Computed values

PBEsol gives Sn₄Cu [Ccce] a bulk modulus B of 62 GPa.

PBEsol predicts that cubic NbC has an electronic DOS in a window of about ±0.2 eV centered on the Fermi energy of 0.361 states/eV per atom, a mean Fermi velocity ⟨v_F⟩ of 8.204 10⁵ m/s, an isotropic shear modulus μ (Hill approximation) of 213.7 GPa, a Hill-averaged Young's modulus of 524.9 GPa, a C11 of 718.8 GPa and a C12 of 123.3 GPa. Experiment gives it a shear modulus of 188 GPa (B1, 300 K), a Young's modulus of 580 GPa, a C11 of 620 GPa (rock salt, single crystal) and a C12 of 200 GPa (rock salt, single crystal).